DFT results

Compound, Symmetry, Case, Theory, Result
Mg2P, Fm-3m, "wavelength: 532, thickness: 10", "PBEsol, from the optical spectrum", plasma frequency ωp of the free electrons 6.39 eV
GaSn2Br5, P-1, -, r2SCAN meta-GGA, ρ_calc 4.51 g/cm^3; energy above the lowest-energy combination of other phases 49 meV/atom; crystal binding energy relative to isolated atoms 2.75 eV per atom